[r²SCAN] scheelite-type ZrGeO4, Ni atom occupying a Zr lattice site (NiZr), 1 of 4 replaced: calculated widest gap near the Fermi level = 3.440 eV, calculated gap between filled and empty levels = 0.763 eV
[r²SCAN] Pd-Au-Zn compound Pd2Au5Zn (Pbam, #55), Li atom occupying an Au lattice site (LiAu) (site 2 of 3), 10% Li-doped: density of states within about 0.4 eV of the Fermi level = 0.243 states/eV per atom
[PBEsol] ThCuPO (P4/nmm), (100) surface, 5.8 Å film: density of states within about 0.2 eV of the Fermi level = 0.324 states/eV per atom
[r²SCAN] Y4FeZn3 (P4/mmm) (remark: doubtful: the run may have ended in a false, metastable or unconverged electronic or spin state): density of states within about 0.4 eV of the Fermi level = 0.929 states/eV per atom, spin polarisation near the Fermi level = -26.19 %